Simulation summary

Compound & Space group & System & Method & Remark & Result \\
\hline
clean Cu(100) single-crystal surface & - & ordered monolayer of the sulfonic acid C4H10O3S (R-SO3H → RSO3* + ½ H2, R = butyl), molecular coverage 5.26 nm⁻², 2 per periodic cell & rev-vdW-DF2 & not checked against measurements & average reaction energy per adsorbate (uncoated surface and gas as reference, negative = favourable) -1.48 eV; grafting energy per unit area from the vapour onto the ungrafted surface (negative = favourable) -7.8 eV/nm²; Φ_bare 4.81 eV \\
single layer of Ga2Se3 adopting an α-In2Se3-type lattice & - & at -1% biaxial strain, in a form with sixfold metals and the middle anion off-centre, on the polar form's lattice & DFT (LDA) & not checked against measurements; the gap closes away from the polar form, so it's sensitive to the k-mesh & ΔE relative to the polar phase 99.81 meV per 5-atom cell \\
clean Ni(111) single-crystal surface & - & ordered monolayer of the carboxylic acid C11H5F17O2 (R-COOH → RCOO* + ½ H2, R = 1H,1H,2H,2H-perfluorodecyl), molecular coverage 2.75 nm⁻², 1 per periodic cell & r²SCAN+rVV10 on rev-vdW-DF2 geometries & this kind of calculation missed its lab check; such changes were mostly too negative & work function change upon coating 0.43 eV \\
(001) facet of monoclinic-phase HfO2, fluorinated to 7.6 bridging F per nm² & - & C atom (bonded to H and 2 C) of intact adsorbed acetylacetone (enol), surface coverage 0.95 nm⁻² & HSE06 ΔSCF on r²SCAN+rVV10 geometries & not checked against measurements; one of several forms of this termination; the surface is metastable, as it has a lower form & ΔE_B(C 1s) relative to gas-phase acacH (C bonded to H and 2 C) 0.66 eV \\
4H-SiC & - & S_{C}–Va_{Si} center, polytype: 4H, defect charge: -1, total spin: 1/2, C site: hexagonal, Si site: quasi-cubic, approx. defect point group: C1 & r²SCAN on HSE06 geometries & - & spin population summed over all C atoms 0.93 electrons; spin population summed over all S atoms 0.02 electrons; spin population summed over all Si atoms 0.05 electrons \\
underdense amorphous InGaZnO4 of density 5.53 g/cm³ & - & In atom (neighbours O at 2.07, 2.12, 2.18 and 2.34 Å; nearest metal Ga at 3.28 Å; 2.12 Å from the defect) with the most spin in its sphere at an O vacancy with one H 2.6 Å away (charge 0; as H on metal; the missing O was bonded to 4 In; the metals nearest to the vacant site are In at 2.1 Å, In at 2.2 Å, In at 2.6 Å, In at 2.7 Å and Ga at 3.6 Å) & HSE06 on r²SCAN geometries & not checked against measurements; a learned potential made the glass; this method's Ga and In couplings were 30 to 70% too small in two measured radicals; the isotropic part lacks core polarization; this form is never the stable one in HSE06 & isotropic hyperfine parameter a for In-115 2871 MHz; smallest-magnitude principal value of the ¹¹⁵In hyperfine tensor 2776 MHz; intermediate-magnitude principal value of the ¹¹⁵In hyperfine tensor 2779 MHz; ¹¹⁵In HFCC (largest-magnitude principal component) 3056 MHz \\
a-GeSe & - & one Ar atom, at one cell's bottleneck, in a ring of 11 Ge and 5 Se atoms, centred 1.83 Å from the nearest atom of the undisturbed glass, closest contact Ar to Se 3.00 Å & transition-state theory on r²SCAN+rVV10 & not checked against measurements; a learned potential made the glass; the top is approximate, as no saddle converged; uncertain by an order of magnitude or more; a real film may be far more permeable & log10(P in mol/m/s/Pa) for the given cell, dilute-gas regime, 25 °C -39.0; log10(P in mol/m/s/Pa) for the given cell, dilute-gas regime, 200 °C -29.7; log10(P in mol/m/s/Pa) for the given cell, dilute-gas regime, 400 °C -25.0 \\
BN & F-43m & Ni on B's site, charge 0, spin 3/2, about Td symmetry, nucleus: Ni with 4 N at 1.79 Å, part of the defect and with the most spin & DD-PBE0 on HSE06 geometries & not checked against measurements & C_Q(⁶¹Ni) 0.00 MHz \\
GaAs (gallium arsenide) & - & Ta_{i} center, charge +1, spin 1, about C3v symmetry, nucleus: Ga with 4 As at 2.44 to 2.45 Å, 4.7 Å from the atom with the most spin, mean of 6 alike & hybrid DFT (HSE06) & - & atomic spin population (Voronoi partitioning) 0.007 electrons; site-projected net spin of s character (PAW sphere) 0.003 electrons; p-orbital spin population in the atom's PAW sphere 0.003 electrons \\
Be-doped layered hexagonal ZnO (25% of cation sites, layers held flat) & - & lattice-matched in plane to wurtzite (0001), biaxially strained by 0%, one SQS supercell (Zn36Be12O48) & HSE06 on r²SCAN+rVV10 geometries & not checked against measurements & energy difference from the wurtzite film, E − E_film(wurtzite) 231.9 meV per formula unit \\
polar Pca2₁ HfO2 containing Lu on 6.25% of cation sites together with compensating O-site vacancies on 1.56% of O sites & - & ε_biax = -2%, (111) film, one Hf30Lu2O63 SQS, monodomain, axes: 1 long, 3 along P (P = 0 in fluorite) & r²SCAN+rVV10 & not checked against measurements & second-order elastic constant C44 94 GPa; second-order elastic constant C55 97 GPa; second-order elastic constant C66 136 GPa \\
uncovered (111) face of platinum & - & O atom (in CH2O; bonded to C, and to 2 Pt of the surface) of the adsorbed product of the step OMe* → H2C=O* + H* (earlier: OMe is adsorbed alone), surface coverage 0.94 nm⁻² & PBEsol ΔSCF on r²SCAN+rVV10 geometries & not checked against measurements; the program warned about the relaxation's electronic state; the product may have lower forms & core-level O 1s binding-energy shift (relative to O bonded to H and C in gaseous MeOH, after adding the adsorbate-free surface's work function) -2.81 eV \\